Simulation summary

GGA-PBEsol predicts that Rb2TaNbO6 in Fm-3m has a conduction-band effective mass of 0.38 m_e. r²SCAN predicts that NaBiZr2O6 in P4mm has a conduction-band effective mass of 1.00 m_e. GGA-PBE gives GeBi3SbS7 in P3m1 a conduction-band effective mass of 0.23 m_e. BLYP predicts that Ba2PbZr3O9 in P4/mmm (P = 5 GPa) has a conduction-band effective mass of 0.59 m_e. GGA-PBE predicts that Ba2ZrTiO6 in P4mm (under biaxial strain of -2.4% in the (001) plane) (remark: doubtful) has a conduction-band effective mass of 0.71 m_e. DFT-LDA predicts that BaCaHf2O6 in Pm has a conduction-band effective mass of 0.52 m_e. mBJ predicts that Li4GeCO6 in C2 has a conduction-band effective mass of 2.28 m_e. PBE+D3(BJ) gives LiAlCl2Br2 in Cm a conduction-band effective mass of 0.44 m_e. PBE+D3 predicts that beta-NaFeO2-type ZnGeN2 has a conduction-band effective mass of 0.17 m_e. GGA-PBE gives Si2CN4 in Aea2 (under biaxial strain of +2% in the (001) plane) (remark: doubtful) a conduction-band effective mass of 1.12 m_e. vdW-DF-cx gives CsAu3O2 in P-3m1 (under biaxial strain of -1.5% in the (10-10) plane) (remark: doubtful: it relaxed to a cell whose proportions differ from the given one's by over 8%) a conduction-band effective mass of 0.65 m_e. PBE+D3(BJ) predicts that In2AlP3 in I-4m2 has a conduction-band effective mass of 0.11 m_e. PBE+D3(BJ) gives stannite CuZn2GaS4 (under uniaxial strain of +2% in the [001] direction) a conduction-band effective mass of 0.16 m_e. PBE+D4 gives ordered InSe0.5S0.5 in P-6m2 a conduction-band effective mass of 0.09 m_e. LAK gives CSi2O6 in C2 a conduction-band effective mass of 0.50 m_e. GGA-PBE gives ordered Cd0.5Zn0.5S in P-4m2 (P = 3 GPa) a conduction-band effective mass of 0.16 m_e. GGA-PBE predicts that alpha-TeVO4 in P21/c (ε = +4.5% along [100], all other strain components zero) (remark: doubtful) has a conduction-band effective mass of 2.20 m_e. GGA-PBEsol predicts that SnGe3O8 in Cmmm (-4.5% uniaxial strain along [001], other dimensions held) has a conduction-band effective mass of 0.22 m_e. PW91 gives ordered Al0.5In0.5N in P-4m2 (in the AlGaN2 lattice) a conduction-band effective mass of 0.22 m_e. GGA-PBEsol gives MgS in P63mc a conduction-band effective mass of 0.25 m_e. PBE+D3(BJ) gives ordered InSe0.25S0.75 in P3m1 a conduction-band effective mass of 0.12 m_e. r²SCAN predicts that Rb4ZnHgCl8 in Pm (in the Cs4ZnHgCl8 lattice) has a conduction-band effective mass of 0.93 m_e. GGA-PBEsol predicts that CaZrO2S in P4/mmm has a conduction-band effective mass of 0.42 m_e. GGA-PBEsol gives BaAl2TiO6 in P4/mmm a conduction-band effective mass of 0.90 m_e.